According to ωB97M-V with measured sublimation enthalpies, the reaction Pt(CH3)2(cod)(g) + 1/2 CH3OH(g) → Pt(s) + 5 C2H2(g) + 1/2 CO(g) + 5 H2(g) (cod: 1,5-cyclooctadiene) (remark: this method missed its lab check) has a 298 K reaction enthalpy of 11.20 eV.
At the ωB97M(2) with measured sublimation enthalpies level, the reaction WF6(g) + 3 H2O(g) → W(cr) + 3/2 O2(g) + 6 HF(g) (remark: the same calculation in ωB97M-V missed its lab check) shows a 298 K reaction enthalpy of 9.59 eV.
At the ωB97M-V with measured sublimation enthalpies level, the reaction Co(CH2CHCH2)(CO)3(g) + 3/2 HCHO(g) → Co(s) + 3/2 C2H2(g) + 9/2 CO(g) + 5/2 H2(g) (remark: this method missed its lab check) shows a 298 K reaction enthalpy of 3.12 eV.
According to ωB97M-V with measured sublimation enthalpies and rev-vdW-DF2's formation energy of the solid, the reaction NiCp2(g) + 3 SiH2I2(g) → NiSi2(s) + CpH(g) + 5/2 C2H4(g) + SiI2(g) + 2 I2(g) (remark: this method missed its lab check) has a 298 K reaction enthalpy of 2.17 eV.
At the CCSD(T) with measured sublimation enthalpies level, the reaction Ir(cod)Cp(g) + 2 chd(g) → Ir(s) + 3 C6H6(g) + 7/2 C2H2(g) + 4 H2(g) (chd: 1,3-cyclohexadiene, cod: 1,5-cyclooctadiene) shows a 298 K reaction enthalpy of 6.76 eV.